Computed values

[r2SCAN meta-GGA] Mg-substituted polar orthorhombic ZrO2 with Mg on 3.12% of cation sites and 1.56% of the O sites vacant to compensate it, (001) film, -1% biaxial strain, Zr31MgO63 SQS cell, single domain, axis 1 = long axis, axis 3 ∥ P (fluorite reference) (remark: not checked against measurements): 33 component of the piezoelectric stress tensor e = -0.94 C/m², 31 component of the piezoelectric stress tensor e = -1.20 C/m², 32 component of the piezoelectric stress tensor e = -1.79 C/m², 15 component of the piezoelectric stress tensor e = -0.17 C/m², 24 component of the piezoelectric stress tensor e = 0.78 C/m²
[r2SCAN meta-GGA] wurtzite Al0.67Sc0.33N with Be on 18.8% of the cation sites and compensating vacancies on 6.25% of the N sites, single-domain, fully relaxed Al23Sc16Be9N45 supercell, one special quasi-random structure (remark: not checked against measurements): 33 component of the piezoelectric stress tensor e = 2.66 C/m², 31 component of the piezoelectric stress tensor e = -0.60 C/m², 15 component of the piezoelectric stress tensor e = -0.08 C/m², effective e31 of a clamped film = -2.38 C/m²
[DFT-LDA] polar orthorhombic (Pca21) ZrO2 with In on 3.12% of the cation sites and Ta on 3.12% of the cation sites, stress-free, one quasi-random Zr30InTaO64 cell, single domain, axis 1 the long one and 3 along the polarization as counted from fluorite (remark: not checked against measurements): 33 component of the piezoelectric stress tensor e = -1.77 C/m², 31 component of the piezoelectric stress tensor e = -1.35 C/m², 32 component of the piezoelectric stress tensor e = -1.70 C/m², 15 component of the piezoelectric stress tensor e = -0.19 C/m², 24 component of the piezoelectric stress tensor e = 0.77 C/m²
[HSE06 hybrid DFT] (In, La)-codoped w-AlN with In on 4.17% and La on 4.17% of cation sites, single-domain, fully relaxed Al44In2La2N48 supercell, one special quasi-random structure (remark: not checked against measurements): 33 component of the piezoelectric stress tensor e = 1.48 C/m², 31 component of the piezoelectric stress tensor e = -0.59 C/m², 15 component of the piezoelectric stress tensor e = -0.40 C/m², effective e31 of a clamped film = -1.05 C/m²
[r2SCAN meta-GGA] polar Pca2₁ phase of Hf0.5Zr0.5O2 with 6.25 cat.% Ge, (001) film, -1% biaxial strain, Hf15Zr15Ge2O64 SQS cell, single domain, axis 1 = long axis, axis 3 ∥ P (fluorite reference) (remark: not checked against measurements): 33 component of the piezoelectric stress tensor e = -1.40 C/m², 31 component of the piezoelectric stress tensor e = -2.29 C/m², 32 component of the piezoelectric stress tensor e = -1.85 C/m², 15 component of the piezoelectric stress tensor e = -0.39 C/m², 24 component of the piezoelectric stress tensor e = 0.81 C/m²
[DFT-LDA] polar o-phase HfO2 with Ce replacing 12.5% of the cations plane by plane, in adjacent cation planes normal to its a axis, σ = 0, Hf28Ce4O64 simulation cell, monodomain, direction 1 = longest axis, direction 3 = +P defined from the fluorite structure (remark: not checked against measurements): 33 component of the piezoelectric stress tensor e = -1.94 C/m², 31 component of the piezoelectric stress tensor e = -1.28 C/m², 32 component of the piezoelectric stress tensor e = -1.59 C/m², 15 component of the piezoelectric stress tensor e = -0.12 C/m², 24 component of the piezoelectric stress tensor e = 0.72 C/m²
[r2SCAN+rVV10] wurtzite GaN with Fe on 8.33% of the cation sites, stress-free, one quasi-random Ga44Fe4N48 cell, single domain (remark: not checked against measurements): 33 component of the piezoelectric stress tensor e = 0.78 C/m², 31 component of the piezoelectric stress tensor e = -0.43 C/m², 15 component of the piezoelectric stress tensor e = -0.28 C/m², effective e31 of a clamped film = -0.64 C/m²
[r2SCAN+rVV10] polar Pca2₁ phase of ZrO2 with 6.25 cat.% Ge, (111) film, +2% biaxial strain, Zr30Ge2O64 SQS cell, single domain, axis 1 = long axis, axis 3 ∥ P (fluorite reference) (remark: not checked against measurements; the polar phase is strongly distorted): 33 component of the piezoelectric stress tensor e = -2.12 C/m², 31 component of the piezoelectric stress tensor e = -2.83 C/m², 32 component of the piezoelectric stress tensor e = -2.46 C/m², 15 component of the piezoelectric stress tensor e = -0.45 C/m², 24 component of the piezoelectric stress tensor e = 1.02 C/m²
[r2SCAN meta-GGA] polar orthorhombic HfO2 whose cation sites are 3.12% Gd and 3.12% Sc, with 1.56% of the O sites vacant to compensate, zero stress, single Hf30GdScO63 SQS, single domain, axis 1 ∥ long axis, axis 3 ∥ P (fluorite reference) (remark: not checked against measurements): 33 component of the piezoelectric stress tensor e = -1.17 C/m², 31 component of the piezoelectric stress tensor e = -1.63 C/m², 32 component of the piezoelectric stress tensor e = -1.31 C/m², 15 component of the piezoelectric stress tensor e = -0.26 C/m², 24 component of the piezoelectric stress tensor e = 0.62 C/m²
[GGA-PBEsol] Ca-substituted polar orthorhombic Hf0.5Zr0.5O2 with Ca on 6.25% of cation sites and 3.12% of the O sites vacant to compensate it, zero stress, single Hf15Zr15Ca2O62 SQS, single domain, axis 1 ∥ long axis, axis 3 ∥ P (fluorite reference) (remark: not checked against measurements): 33 component of the piezoelectric stress tensor e = -1.10 C/m², 31 component of the piezoelectric stress tensor e = -0.89 C/m², 32 component of the piezoelectric stress tensor e = -1.47 C/m², 15 component of the piezoelectric stress tensor e = -0.15 C/m², 24 component of the piezoelectric stress tensor e = 0.63 C/m²
[DFT-LDA] lanthanum-doped wurtzite Al0.75Sc0.25N (16.7% of cation sites), (0001) layer biaxially strained by +3%, one quasi-random Al28Sc12La8N48 structure, one polar domain (remark: not checked against measurements): 33 component of the piezoelectric stress tensor e = 3.17 C/m², 31 component of the piezoelectric stress tensor e = -0.62 C/m², 15 component of the piezoelectric stress tensor e = -0.41 C/m², effective e31 of a clamped film = -3.06 C/m²
[r2SCAN meta-GGA] Zn-substituted polar orthorhombic ZrO2 with Zn on 3.12% of cation sites and 1.56% of the O sites vacant to compensate it, zero stress, single Zr31ZnO63 SQS, single domain, axis 1 ∥ long axis, axis 3 ∥ P (fluorite reference) (remark: not checked against measurements): 33 component of the piezoelectric stress tensor e = -1.32 C/m², 31 component of the piezoelectric stress tensor e = -1.86 C/m², 32 component of the piezoelectric stress tensor e = -1.89 C/m², 15 component of the piezoelectric stress tensor e = -0.26 C/m², 24 component of the piezoelectric stress tensor e = 0.69 C/m²